Compound	Symmetry	Case	Theory	Remark	Substitutional energy [eV]
Ge₇Si₃Sn₂	Cm	Bi_Sn defect (next to 3 Ge and 1 Si), substituted fraction x = 1/6	r²SCAN	doubtful	0.94